Calculated properties

- (101) surface of α-cristobalite SiO2 with a single-silanol density of 4.9 nm⁻², surface O atom (bonded to Si, and to Ru of the adsorbate; accepting an H bond from O; 0.4 Å below the adsorbate-free surface's top heavy atom) beside the adsorbed product of the step O-H* + RuCpEt(CO)2 → O-Ru(C5H5)(CO)2* + C2H6, coverage 0.61 per nm²: PBEsol ΔSCF on r2SCAN+rVV10 geometries (remark: its lab check passed, but had no case like this; the product may have lower forms) O 1s XPS peak position on a binding-energy scale zeroed at the adsorbate-free surface's vacuum level and calibrated with one measured line 536.32 eV, XPS chemical shift of O 1s from the substrate component -1.62 eV
- amorphous HfO2 with 6.7 OH per nm², surface O atom (bonded to H and Hf, and to Mo of the adsorbate; accepting an H bond from O; 1.8 Å below the adsorbate-free surface's top heavy atom) beside the adsorbed product of the step O-H* + MoO2Cl2 → O-MoO2Cl* + HCl, coverage 0.84 per nm²: HSE06 ΔSCF on r2SCAN+rVV10 geometries (remark: its lab check passed, but had no case like this; one small patch, and a learned potential made the glass; the product may have lower forms) O 1s XPS peak position on a binding-energy scale zeroed at the adsorbate-free surface's vacuum level and calibrated with one measured line 536.43 eV, XPS chemical shift of O 1s from the substrate component 2.08 eV
- amorphous InGaZnO4 with 6.9 OH groups/nm², O atom (bonded to H and C, and to Ga of the surface; donating an H bond to O) of intact adsorbed iPrOH, coverage 0.86 per nm²: HSE06 ΔSCF on r2SCAN+rVV10 geometries (remark: its lab check passed, but had no case like this; one small patch, and a learned potential made the glass; the surface is metastable, as it has a lower form) O 1s XPS peak position on a binding-energy scale zeroed at the adsorbate-free surface's vacuum level and calibrated with one measured line 537.88 eV, XPS chemical shift of O 1s from the substrate component 3.35 eV
- (2×2)-O_fcc/Ir(111) at θ_O = 0.25, O atom (bonded to S, and to Ir of the surface; one of 2 alike) of intact adsorbed SO2, coverage 0.98 per nm²: RPBE ΔSCF on r2SCAN+rVV10 geometries (remark: a bond of the surface opens) binding energy E_b of the oxygen 1s level with respect to the Fermi energy after calibration to one experimental line 530.47 eV
- amorphous Al2O3 with 7.2 OH per nm², surface O atom (bonded to 3 Al; 2.8 Å below the surface's top heavy atom; O-Al 1.76 to 1.85 Å; one of 6 alike): HSE06 ΔSCF on r2SCAN+rVV10 geometries (remark: one small patch, and a learned potential made the glass; the surface is metastable, as it has a lower form) O 1s BE (vs. E_vac, one-point calibration to experiment) 536.73 eV, XPS chemical shift of O 1s from the substrate component 0.74 eV
- hydroxylated m-ZrO2(-111) slab with 4.5 bridge-bonded OH per nm² of surface, O atom (in HO2; bonded to H and O, and to Zr of the surface; donating an H bond to O) of reacted H2O2 (split into HO2 (on Zr) and H (on O)), coverage 0.75 per nm²: r2SCAN ΔSCF on r2SCAN+rVV10 geometries (remark: its lab check passed, but had no case like this; other products may be lower; less sure, as electrons probably drifted into a level that the hole pulls down) O 1s XPS peak position on a binding-energy scale zeroed at the adsorbate-free surface's vacuum level and calibrated with one measured line 538.01 eV, XPS chemical shift of O 1s from the substrate component 3.34 eV, final-state term of ΔE_B(O 1s) relative to the substrate peak 0.70 eV
- Ru(0001), with a quarter layer of O in hcp hollows (2×2), surface O atom (bonded to 3 Ru, and to Si of the adsorbate; 0.4 Å above the adsorbate-free surface's top heavy atom) beside the adsorbed product of the step SiMe3(NMe2) → SiMe3* + NMe2*, coverage 0.99 per nm²: RPBE ΔSCF on r2SCAN+rVV10 geometries (remark: its lab check passed, but had no case like this; the product may have lower forms) binding energy E_b of the oxygen 1s level with respect to the Fermi energy after calibration to one experimental line 530.79 eV
- (2×1)-reconstructed Si(100) surface with each dimer atom capped by one H, O atom (in O2S; bonded to S) of reacted SO2 (inserted into a surface Si-Si bond), coverage 0.85 per nm²: r2SCAN ΔSCF on r2SCAN+rVV10 geometries (remark: its lab check passed, but had no case like this; other products may be lower) O 1s XPS peak position on a binding-energy scale zeroed at the adsorbate-free surface's vacuum level and calibrated with one measured line 535.25 eV
- CoSi2(111) (bare, Si-Co-Si termination), O atom (in OH; bonded to H, and to Si of the surface) of reacted EtCOOH (split into C3H5O (on Co and Si) and OH (on Si)), coverage 0.91 per nm²: r2SCAN ΔSCF on r2SCAN+rVV10 geometries (remark: its lab check passed, but had no case like this; other products may be lower) binding energy E_b of the oxygen 1s level with respect to the Fermi energy after calibration to one experimental line 531.20 eV
- bare Mo(110) slab, O atom (in C5O5W; bonded to C; one of 2 alike) of the adsorbed product of the step W(CO)6 → W(CO)5* + CO*, coverage 0.89 per nm²: RPBE ΔSCF on r2SCAN+rVV10 geometries (remark: its lab check passed, but had no case like this; the product may have lower forms) binding energy E_b of the oxygen 1s level with respect to the Fermi energy after calibration to one experimental line 532.37 eV
- a-HfO2 between two TiN(001) contacts (5.2 extra O/nm²), O atom (bonded to 5 Ti at 2.05 to 2.23 Å; 0.1 Å from the defect's centre; in the electrode's outer plane) at an N vacancy (in the electrode's outer plane) in a stack: PBEsol ΔSCF on r2SCAN geometries (remark: atoms' shifts narrowly missed their lab check; one small model of the interface; the stack has a lower, rebuilt form; atoms move off their sites; the oxide's binding energies are probably too high) binding energy of the oxygen 1s core level from the Fermi energy, calibrated using one experimental line 530.89 eV